First-principles data

At the DFT (r2SCAN) level, Pd2PtAgAu4 (space group P4/mmm) shows a mean Bader basin volume (Pd) of 15.2 Å³, a mean Bader basin volume (Pt) of 17.2 Å³, a mean Bader basin volume (Ag) of 14.9 Å³ and a mean Bader basin volume (Au) of 17.3 Å³.
According to DFT (r2SCAN), Ti2V2Ga (space group C2/m, no. 12) has a mean Bader basin volume (Ti) of 12.5 Å³, a mean Bader basin volume (V) of 15.5 Å³ and a mean Bader basin volume (Ga) of 20.9 Å³.
According to DFT (r2SCAN), Sr3Ca2Pt2 (space group C2/m, no. 12) has a mean Bader basin volume (Sr) of 27.3 Å³, a mean Bader basin volume (Ca) of 23.6 Å³ and a mean Bader basin volume (Pt) of 52.0 Å³.
At the DFT (r2SCAN) level, Li2PbO2 (space group P-1) shows a mean Bader basin volume (Li) of 3.2 Å³, a mean Bader basin volume (Pb) of 27.0 Å³ and a mean Bader basin volume (O) of 17.3 Å³.
At the DFT (r2SCAN) level, CaZn2Ga2 (space group I4/mmm, no. 139) shows a mean Bader basin volume (Ca) of 14.4 Å³, a mean Bader basin volume (Zn) of 19.6 Å³ and a mean Bader basin volume (Ga) of 20.2 Å³.
According to DFT (r2SCAN), Sr5Rh3 (space group P63/mcm) has a mean Bader basin volume (Sr) of 21.9 Å³ and a mean Bader basin volume (Rh) of 40.1 Å³.
According to DFT (r2SCAN), kappa-phase Hf9W4S has a mean Bader basin volume (Hf) of 18.3 Å³, a mean Bader basin volume (W) of 23.1 Å³ and a mean Bader basin volume (S) of 21.9 Å³.
According to DFT (r2SCAN), CsScO2 (space group I-42d, no. 122) has a mean Bader basin volume (Cs) of 33.9 Å³, a mean Bader basin volume (Sc) of 10.0 Å³ and a mean Bader basin volume (O) of 19.5 Å³.
According to DFT (r2SCAN), V2Ir9Cu (space group P4/mmm, no. 123) has a mean Bader basin volume (V) of 8.3 Å³, a mean Bader basin volume (Ir) of 15.5 Å³ and a mean Bader basin volume (Cu) of 9.8 Å³.
According to DFT (r2SCAN), Co22B6Sb (space group Fm-3m) has a mean Bader basin volume (Co) of 10.3 Å³, a mean Bader basin volume (B) of 7.6 Å³ and a mean Bader basin volume (Sb) of 15.0 Å³.
According to r2SCAN+rVV10, beta-CsBiS2 has a mean Bader basin volume (Cs) of 37.8 Å³, a mean Bader basin volume (Bi) of 26.8 Å³ and a mean Bader basin volume (S) of 34.0 Å³.
At the DFT (r2SCAN) level, CrW3O12 (space group P1, no. 1) shows a mean Bader basin volume (Cr) of 6.3 Å³, a mean Bader basin volume (W) of 9.1 Å³ and a mean Bader basin volume (O) of 14.2 Å³.
At the DFT (r2SCAN) level, Y2RhGa6 (space group P-3m1, no. 164) shows a mean Bader basin volume (Y) of 15.9 Å³, a mean Bader basin volume (Rh) of 20.7 Å³ and a mean Bader basin volume (Ga) of 18.6 Å³.
At the DFT (r2SCAN) level, LaMg2Al10 (space group Fmmm) shows a mean Bader basin volume (La) of 23.6 Å³, a mean Bader basin volume (Mg) of 6.2 Å³ and a mean Bader basin volume (Al) of 20.7 Å³.
At the DFT (r2SCAN) level, Zr2MnOs3 (space group R-3m) shows a mean Bader basin volume (Zr) of 13.4 Å³, a mean Bader basin volume (Mn) of 11.6 Å³ and a mean Bader basin volume (Os) of 20.1 Å³.
According to DFT (r2SCAN), FrAmF6 (space group R-3, no. 148) has a mean Bader basin volume (Fr) of 40.1 Å³, a mean Bader basin volume (Am) of 14.4 Å³ and a mean Bader basin volume (F) of 17.5 Å³.